First-principles data

TiZrCrRu (No. 99) by r2SCAN meta-GGA -> E_form -0.29 eV atom⁻¹
ZrRu2TaN4 (P2/m) by r2SCAN+rVV10 (remark: doubtful: it includes the strain energy of another functional's geometry) -> E_form -0.67 eV atom⁻¹